CrF2 (P21/c); DFT (HSE06); band gap of the HSE06 run from which G0W0 starts: 3.67 eV
RhOF (#14); DFT-r2SCAN; net magnetic moment: 0.0 μB per atom